First-principles data

When In2Ga3NSb4 [R3m] is calculated with SOGGA, the average DOS within approximately ±0.2 eV of the Fermi level is 0.224 states/eV per atom.